Simulation summary

| formula | symmetry | case | theory | strain energy E$_s$ [meV/atom] | σ$_{uniaxial}$ (tensile > 0) [GPa] |
|---|---|---|---|---|---|
| monoclinic ZnCdSSe | Pm | -2% [010] uniaxial strain | PET-OMAD-S+D3(BJ) (machine-learned potential) | 1.812 | -1.275 |